We ran r2SCAN+rVV10 on CaMg2N2(0001) deposited on Sr3BiN(110) and found that its separation work is 0.450 J/m², its closest atomic contact across the interface is 2.70 Å and its dipole potential step across the interface is 0.285 eV.